TaMo2 in Cmmm
functional: AM05
DOS near EF (about ±0.2 eV): 0.495 states/eV per atom